First-principles data

amorphous InGaO_x (In/Ga = 1/2), 108 O atoms, pristine, quenched model 4
functional: LAK on r2SCAN geometries
remark: such values missed their lab check; a learned potential made the glass
absolute oxygen-17 quadrupolar coupling C_Q averaged over all oxygen atoms: 4.22 MHz
average absolute ¹⁷O NQCC (C_Q) across the 79 sites bonded to 3 metal cations: 4.82 MHz
average absolute ¹⁷O NQCC (C_Q) across the 27 sites bonded to 4 metal cations: 2.37 MHz

amorphous Ga<sub>2</sub>O<sub>3</sub>, 108 O atoms, pristine, quenched model 8
functional: r2SCAN with semicore states
remark: such values missed their lab check; a learned potential made the glass
absolute oxygen-17 quadrupolar coupling C_Q averaged over all oxygen atoms: 5.17 MHz
average absolute ¹⁷O NQCC (C_Q) across the 102 sites bonded to 3 metal cations: 5.27 MHz
average absolute ¹⁷O NQCC (C_Q) across the 5 sites bonded to 4 metal cations: 2.99 MHz

a-InGaZnO (In:Ga:Zn = 2:1:3), 90 O atoms, pristine, quenched model 7
functional: r2SCAN with semicore states
remark: such values missed their lab check; a learned potential made the glass
absolute oxygen-17 quadrupolar coupling C_Q averaged over all oxygen atoms: 3.20 MHz
average absolute ¹⁷O NQCC (C_Q) across the 34 sites bonded to 3 metal cations: 4.52 MHz
average absolute ¹⁷O NQCC (C_Q) across the 54 sites bonded to 4 metal cations: 2.45 MHz

amorphous InZnO_x (In/Zn = 5/1), 102 O atoms, pristine, quenched model 3
functional: LAK on r2SCAN geometries
remark: such values missed their lab check; a learned potential made the glass
absolute oxygen-17 quadrupolar coupling C_Q averaged over all oxygen atoms: 2.66 MHz
average absolute ¹⁷O NQCC (C_Q) across the 27 sites bonded to 3 metal cations: 3.95 MHz
average absolute ¹⁷O NQCC (C_Q) across the 73 sites bonded to 4 metal cations: 2.20 MHz

amorphous InZnO_x (In/Zn = 2/1), 96 O atoms, pristine, quenched model 3
functional: LAK on r2SCAN geometries
remark: such values missed their lab check; a learned potential made the glass
absolute oxygen-17 quadrupolar coupling C_Q averaged over all oxygen atoms: 2.44 MHz
average absolute ¹⁷O NQCC (C_Q) across the 23 sites bonded to 3 metal cations: 3.55 MHz
average absolute ¹⁷O NQCC (C_Q) across the 72 sites bonded to 4 metal cations: 2.09 MHz

amorphous InGaO_x (In/Ga = 1/1), 108 O atoms, pristine, quenched model 8
functional: LAK on r2SCAN geometries
remark: such values missed their lab check; a learned potential made the glass
absolute oxygen-17 quadrupolar coupling C_Q averaged over all oxygen atoms: 3.84 MHz
average absolute ¹⁷O NQCC (C_Q) across the 70 sites bonded to 3 metal cations: 4.48 MHz
average absolute ¹⁷O NQCC (C_Q) across the 37 sites bonded to 4 metal cations: 2.59 MHz

a-InGaZnO (In:Ga:Zn = 4:1:1), 102 O atoms, pristine, quenched model 7
functional: r2SCAN with semicore states
remark: such values missed their lab check; a learned potential made the glass
absolute oxygen-17 quadrupolar coupling C_Q averaged over all oxygen atoms: 3.57 MHz
average absolute ¹⁷O NQCC (C_Q) across the 45 sites bonded to 3 metal cations: 4.75 MHz
average absolute ¹⁷O NQCC (C_Q) across the 57 sites bonded to 4 metal cations: 2.64 MHz

a-InGaZnO (In:Ga:Zn = 2:3:1), 102 O atoms, pristine, quenched model 3
functional: LAK on r2SCAN geometries
remark: such values missed their lab check; a learned potential made the glass
absolute oxygen-17 quadrupolar coupling C_Q averaged over all oxygen atoms: 3.68 MHz
average absolute ¹⁷O NQCC (C_Q) across the 62 sites bonded to 3 metal cations: 4.46 MHz
average absolute ¹⁷O NQCC (C_Q) across the 39 sites bonded to 4 metal cations: 2.48 MHz

amorphous In-Ga oxide (In:Ga = 1:5), 108 O atoms, defect-free, quenched sample 5
functional: LAK on r2SCAN geometries
remark: such values missed their lab check; a learned potential made the glass
absolute oxygen-17 quadrupolar coupling C_Q averaged over all oxygen atoms: 4.57 MHz
average absolute ¹⁷O NQCC (C_Q) across the 3 sites bonded to 2 metal cations: 4.85 MHz
average absolute ¹⁷O NQCC (C_Q) across the 92 sites bonded to 3 metal cations: 4.81 MHz
average absolute ¹⁷O NQCC (C_Q) across the 13 sites bonded to 4 metal cations: 2.81 MHz